DFT results

Calculations on the gas-phase dissociative ionization e⁻ + ZrCl3(acac) → ZrCl3 + acac⁺ (rearranged) + 2 e⁻ (acac: acetylacetonato) with ωB97M-V//ωB97X-D3(BJ) (remark: not checked against measurements) yield a 0 K thermochemical limit for the reaction of 13.42 eV.